First-principles data

α-arsenic(III) telluride (space group C2/m), manganese-on-arsenic substitution (Mn<sub>As</sub>), 4i Wyckoff site, 6 Te neighbours, mean distance 2.88 Å by HSE06 (remark: this charge state isn't settled) => nearest-neighbour distance d<sub>NN</sub> of Mn (neighbour: Te), charge +1 2.70 Å, off-center displacement of Mn (charge state +1) 0.11 Å, nearest-neighbour distance d<sub>NN</sub> of Mn (neighbour: Te), charge 0 2.70 Å, off-center displacement of Mn (charge state 0) 0.12 Å, nearest-neighbour distance d<sub>NN</sub> of Mn (neighbour: Te), charge -1 2.83 Å, off-center displacement of Mn (charge state -1) 0.07 Å